DFT results

Within HSE, tetragonal In4NP2As (I-42m) (remark: doubtful: it includes the strain energy of another functional's geometry) is found to have an energy relative to the Pmm2 ordering with 29% unlike pairs of -24.43 meV atom⁻¹.